First-principles data

the reaction cyclo[CCH2CH2CCHCH2CHCH]* → cyclo[CCCH2CH2CCHCH2CH]* + H* on Ir(100) was studied in optB88-vdW//rev-vdW-DF2 (remark: the same calculation in rev-vdW-DF2 missed its lab check), where its activation energy from the adsorbed reactant equals 0.16 eV.

Within optB88-vdW//rev-vdW-DF2, the reaction Ta((CH3)3CN)(HN(CH3)2)(NH)* → Ta((CH3)3CN)(NH)* + HN(CH3)2* on N-terminated ε-TaN(10-11) (remark: the same calculation in rev-vdW-DF2 missed its lab check; the saddle is mainly another motion than the bond's breaking) is found to have an activation energy from the adsorbed reactant of 1.43 eV.

Within hybrid DFT (HSE06), the complex formed by a Mg-for-Si substitution and a Si-on-N antisite in β-silicon nitride (P63/m) (charge -2, spin 1/2, on the N site with 3 Si at a mean 1.74 Å, about Cs symmetry, nucleus: Si with 4 N at 1.69 to 1.74 Å, 4.14 Å from the atom with the most spin, mean of 2 alike) (remark: the isotropic part lacks core polarization) is found to have a ²⁹Si isotropic hyperfine coupling constant of -22.6 MHz and an anisotropic ²⁹Si hyperfine constant b (A∥ = a + 2b) of -1.78 MHz.

La-doped polar orthorhombic HfO2 (Pca2₁) with La on 12.5% of cation sites, compensating vacancies on 3.12% of O sites, and the dopants filling adjacent cation planes normal to b in turn (zero stress, Hf28La4O62 supercell, single domain, axis 1 ∥ long axis, axis 3 ∥ P (fluorite reference)) was studied in r²SCAN+rVV10 (remark: not checked against measurements), where its C44 equals 86 GPa, its C55 equals 75 GPa and its C66 equals 100 GPa.

Within optB88-vdW on rev-vdW-DF2 geometries, an ordered monolayer of the carboxylic acid C8H8O2 (R-COOH → RCOO* + ½ H2, R = benzyl) on pristine (100) face of TiN (grafting density 3.2 molecules/nm², 2 per simulation cell) (remark: not checked against measurements; noisy by about 0.05 eV) is found to have a substrate work function before coating of 3.19 eV.

Within DD-PBE0 on HSE06 geometries, N on O's site next to Ti on Hf's site in monoclinic HfO2 (P21/c) (charge +2, spin 1/2, on the O site with 3 Hf at a mean 2.08 Å, about C1 symmetry, nucleus: O with 1 Ti at 1.93 Å and 2 Hf at 2.13 to 2.20 Å, 2.46 Å from the atom with the most spin) is found to have a ¹⁷O hyperfine coupling (A_xx + A_yy + A_zz)/3 of -11.8 MHz, a ¹⁷O anisotropic HFCC A_aniso (A∥ = A_iso + 2A_aniso) of -9.51 MHz, a quadrupolar coupling constant χ of oxygen-17 of -1.88 MHz and a Voronoi atomic spin population ρ of 0.058 electrons.

Within PBEsol ΔSCF on r²SCAN+rVV10 geometries, an In atom (bonded to 3 C, and to O of the surface) of intact adsorbed InMe3 on hydroxylated anatase TiO2(001), with 4.7 terminal OH per nm² (coverage 0.78 per nm²) (remark: its lab check passed, but had no case like this; the real surface's full reconstruction is left out; its calibration, in a metal, may not carry over) is found to have a BE(In 3d5/2) relative to E_vac of the surface prior to adsorption (single-line experimental calibration) of 449.09 eV.

Within ωB97M-V/SMD//B3LYP-D4, the TS of Sc-N bond scission in ScF2(H2O)-NHSc(OH)2(H2O) (ScN cluster model) via acid hydrolysis by H3O⁺ in aqueous solution (3 further explicit waters, etchant at 1 mol/L, hydrolysis; at this point: Sc-N breaks and H transfer) is found to have a WBI(Sc–N_leaving) of 0.11, a partial charge on the central Sc from IAO population analysis of 1.50 e and an intrinsic atomic orbital (IAO) charge of the departing nitrogen of -0.99 e.